Calculated properties

- Cu2GeMgTe4 (space group I-42m): vdW-DF3-opt2 (remark: doubtful: it includes the strain energy of another functional's geometry) formation enthalpy -0.22 eV atom⁻¹
- Tl3CdBi (space group P21/m): SevenNet-0 (machine-learned potential) (remark: doubtful: it relaxed to a cell whose proportions differ from the given one's by over 8%) average volume per atom 30.7 Å³ per atom